cubic PtRhV4 in F-43m / PET-OMat-S (machine-learned potential) / softest optical mode frequency at q = 0 (negative if unstable): 125.0 cm^-1
hexagonal SnIn2Fe6Sb in P-6m2 / SevenNet-0 (machine-learned potential) / softest optical mode frequency at q = 0 (negative if unstable): -30.48 cm^-1
rhombohedral Zr2Hf2CN3 in R-3m / PET-MAD-S 1.6 (machine-learned potential) / softest optical mode frequency at q = 0 (negative if unstable): 91.30 cm^-1
triclinic C2Cl16Si6 in P-1, under 3 GPa / r²SCAN+D3(BJ) / softest optical mode frequency at q = 0 (negative if unstable): 40.50 cm^-1
rhombohedral AgF2H in R-3m, (0001) plane strained biaxially by +2%, remaining dimensions unchanged / PBEsol / softest optical mode frequency at q = 0 (negative if unstable): 101.9 cm^-1 / orientationally averaged electronic relative permittivity ε_r,∞: 2.423 / zero-frequency electronic refractive index (directional average): 1.557
hexagonal WCoAs2 in P6_3/mmc / PET-OMat-S (machine-learned potential) / softest optical mode frequency at q = 0 (negative if unstable): 82.38 cm^-1
PdSnBiSb in Pm / MACE-MPA-0 (machine-learned potential) (remark: doubtful: it relaxed to a cell whose proportions differ from the given one's by over 8%) / softest optical mode frequency at q = 0 (negative if unstable): 20.05 cm^-1
monoclinic C10Br8N2 in P2_1/c, under 1 GPa / rVV10 / softest optical mode frequency at q = 0 (negative if unstable): 24.02 cm^-1
tetragonal Mo2Hf3C3N2 in I4/mmm / r2SCAN / softest optical mode frequency at q = 0 (negative if unstable): -47.33 cm^-1
rhombohedral NiMoV3Ti3 in R-3 / PBEsol / softest optical mode frequency at q = 0 (negative if unstable): 108.0 cm^-1
tetragonal Ni3Pt2Mo3Mn2 in P4/mmm / PBEsol / softest optical mode frequency at q = 0 (negative if unstable): 56.83 cm^-1
hexagonal ZrMgS2 in P6_3/mmc / MACE-MPA-0+D3(BJ) (machine-learned potential) / softest optical mode frequency at q = 0 (negative if unstable): 75.49 cm^-1
RbTlHg2Sb2 in P-3m1 / PBEsol / softest optical mode frequency at q = 0 (negative if unstable): -33.88 cm^-1
monoclinic Co5Pd2Pt2 in C2/m / EAM (force field) / softest optical mode frequency at q = 0 (negative if unstable): 88.44 cm^-1
orthorhombic Pt6MnFe5 in Immm / SevenNet-l3i5 (machine-learned potential) (remark: not the ground state) / softest optical mode frequency at q = 0 (negative if unstable): -47.87 cm^-1
rhombohedral CuAlTe2 (copper aluminum telluride) in R3m / AM05 / softest optical mode frequency at q = 0 (negative if unstable): 42.02 cm^-1
cubic Al4Co3Pt in Im-3m / MACE-MPA-0 (machine-learned potential) / softest optical mode frequency at q = 0 (negative if unstable): 110.6 cm^-1
orthorhombic Pd3Fe2Mn2 in Imm2 / MACE-MPA-0 (machine-learned potential) / softest optical mode frequency at q = 0 (negative if unstable): 62.52 cm^-1
orthorhombic AlZr3P in Cmcm / PBEsol / softest optical mode frequency at q = 0 (negative if unstable): 82.10 cm^-1
hexagonal Co3TiB2 in P6/mmm / PBEsol / softest optical mode frequency at q = 0 (negative if unstable): 85.80 cm^-1
trigonal InLi6Ba2 in P-3m1 / HSE06 / softest optical mode frequency at q = 0 (negative if unstable): 61.47 cm^-1
hexagonal NiTaGe in P-62m / SevenNet-0 (machine-learned potential) / softest optical mode frequency at q = 0 (negative if unstable): 54.03 cm^-1
Nb4Fe4Ru4Al3Ga in P-43m / PET-OMat-S (machine-learned potential) / softest optical mode frequency at q = 0 (negative if unstable): 147.3 cm^-1
tetragonal AlBiCu2Se4 in I-42m / SevenNet-0 (machine-learned potential) / softest optical mode frequency at q = 0 (negative if unstable): 31.31 cm^-1
monoclinic C8H6N2S6 in P2_1/c, under 1.5 GPa / rVV10 / softest optical mode frequency at q = 0 (negative if unstable): 33.01 cm^-1
orthorhombic SnMg2Rb4Si in Amm2 / PET-OMat-S (machine-learned potential) / softest optical mode frequency at q = 0 (negative if unstable): 40.85 cm^-1
Rh4Ni2Pd3 in Immm / MACE-MPA-0 (machine-learned potential) / softest optical mode frequency at q = 0 (negative if unstable): 113.6 cm^-1
hexagonal InSeBr (indium selenide bromide) in P6_3mc / PBEsol+D3 / softest optical mode frequency at q = 0 (negative if unstable): 28.57 cm^-1
CoCu6 in C2/m / PBEsol / softest optical mode frequency at q = 0 (negative if unstable): 113.4 cm^-1
TaTi3C2Al2 in Pmm2 / PET-OMat-S (machine-learned potential) / softest optical mode frequency at q = 0 (negative if unstable): 74.96 cm^-1
orthorhombic Al2In3P4As in Imm2 / PBEsol / softest optical mode frequency at q = 0 (negative if unstable): 49.55 cm^-1
ScBN2 in R3m / PET-OMAD-S (machine-learned potential) / softest optical mode frequency at q = 0 (negative if unstable): -177.1 cm^-1